When TiV3Mo4 (space group P4/mmm, tetragonal) is calculated with r2SCAN meta-GGA, the reflectivity (450 nm) is 57 %, the reflectivity (550 nm) is 61 %, the reflectivity (633 nm) is 59 % and the reflectivity (650 nm) is 59 %.
We ran r2SCAN meta-GGA on MnNi6Ir (space group P4/mmm, tetragonal) and found that its reflectivity (450 nm) is 63 %, its reflectivity (550 nm) is 64 %, its reflectivity (633 nm) is 66 % and its reflectivity (650 nm) is 66 %.